Compound & System & Theory & Remark & Result \\
\hline
SiO$_{2}$ (amorphous, Si:OH = 6:1, model formula Si$_{36}$O$_{75}$H$_{6}$) & reaction Si-O + HCl → Si-Cl + H-O of one molecule with one Si-O bond, transition state for one 1.64 Å Si–O bond chosen for a low TS energy, attacked Si bonded to 4 O, leaving O bonded to 2 Si with a bond angle of 125° & r2SCAN+rVV10 & the glass is a bond-switching model; the highest of 2 saddles; a higher saddle may lie on the way & distance from the attacked Si to the leaving O 1.76 Å; distance from the attacked Si to the molecule's Cl 2.55 Å; distance from the molecule's Cl to the transferred H 1.90 Å; distance from the leaving O to the transferred H 1.02 Å \\
Si$_{27}$C$_{18}$O$_{45}$H$_{54}$ supercell representing low-k OSG (SiCOH) with 2 terminal methyls per 3 Si & reaction Si-O + HBr → Si-Br + H-O of one molecule with one Si-O bond, pre-reaction complex at a representative 1.62 Å Si–O bond, attacked Si coordinated by 4 O, leaving O by 2 Si at 139° to that bond & r2SCAN+rVV10 & the glass is a bond-switching model & distance from the attacked Si to the leaving O 1.62 Å; distance from the attacked Si to the molecule's Br 5.82 Å; distance from the molecule's Br to the transferred H 1.45 Å; distance from the leaving O to the transferred H 4.96 Å \\
amorphous SiO2 of ordinary density, built by bond switching & reaction Si-O + H2O → Si-OH + H-O of one molecule with one Si-O bond, at one 1.61 Å bond picked as typical, with the attacked Si bonded to 4 O, and the leaving O to 2 Si at an angle of 166° to the bond, with the molecule beside it, before it reacts & r2SCAN+rVV10 & the glass is a bond-switching model & distance from the attacked Si to the leaving O 1.60 Å; distance from the attacked Si to the molecule's O 5.00 Å; distance from the molecule's O to the transferred H 0.97 Å; distance from the leaving O to the transferred H 4.05 Å \\
vitreous Si$_{2}$N$_{2}$O & reaction Si-O + HF → Si-F + H-O of one molecule with one Si-O bond, molecule alongside, prior to cleavage of one 1.63 Å bond selected for a low saddle-point energy, between the attacked Si (bonded to 3 O, 1 N) and the leaving O (bonded to 2 Si, bond angle 120°) & r2SCAN+rVV10 & a learned potential made the glass & distance from the attacked Si to the leaving O 1.63 Å; distance from the attacked Si to the molecule's F 3.26 Å; distance from the molecule's F to the transferred H 0.95 Å; distance from the leaving O to the transferred H 2.85 Å \\
hydrogen-free silicon oxycarbide glass with 9 atomic percent carbon (simulated as Si$_{42}$C$_{10}$O$_{64}$) & reaction Si-O + H2O → Si-OH + H-O of one molecule with one Si-O bond, pre-reaction complex at a representative 1.63 Å Si–O bond, attacked Si coordinated by 4 O, leaving O by 2 Si at 134° to that bond & r2SCAN+rVV10 & the glass is a bond-switching model & distance from the attacked Si to the leaving O 1.64 Å; distance from the attacked Si to the molecule's O 3.03 Å; distance from the molecule's O to the transferred H 0.97 Å; distance from the leaving O to the transferred H 2.14 Å \\